DFT results

| Crystal | Symmetry | Case | Functional | Calculated bandgap energy [eV] |
|---|---|---|---|---|
| zirconium germanate | Cmmm | under 1.5 GPa | PBEsol | 1.37 |